Simulation summary

Compound; System; Method; Remark; Result
AlF2I(ads) on RhAl(110) with Al/Rh termination; -; rev-vdW-DF2; "a pose with a barely broken bond is lower; some starts fell apart, so it may be short-lived"; "minimum bond length from adsorbed-species aluminum to surface rhodium 2.44 Å; d_min(Al_ads-Al_surf) 2.86 Å; minimum bond length from adsorbed-species fluorine to surface aluminum 1.93 Å; intramolecular Al–F bond length of the adsorbed species 1.82 Å; intramolecular Al–I bond length of the adsorbed species 2.49 Å"
Al(Me-amd)(CH3) adsorbed on Rh(111); Me-amd: N,N'-dimethylacetamidinate; rev-vdW-DF2; -; "minimum bond length from adsorbed-species aluminum to surface rhodium 2.48 Å; minimum bond length from adsorbed-species nitrogen to surface rhodium 2.10 Å; minimum bond length from adsorbed-species carbon to surface rhodium 2.15 Å; longest Al–C bond in the adsorbed species 2.54 Å; intramolecular Al–N bond length of the adsorbed species 1.97 Å; longest C–N bond in the adsorbed species 1.47 Å"